MS1 gives Cd2GeSe4 in I-4, no. 82 (remark: doubtful: it includes the strain energy of another functional's geometry) a total-energy difference E − E_Aem2 of -67.96 meV per atom.